First-principles data

formula  symmetry  theory  result
AsO2  No. 53  rev-vdW-DF2  bulk modulus 44 GPa
Hg7S5SeTe  No. 160  Stillinger-Weber (force field)  shear modulus (Hill average) 20.45 GPa; Young's modulus (Hill average) 55.20 GPa; elastic constant C11 88.36 GPa; elastic constant C12 48.57 GPa; elastic constant C13 44.91 GPa; elastic constant C33 95.73 GPa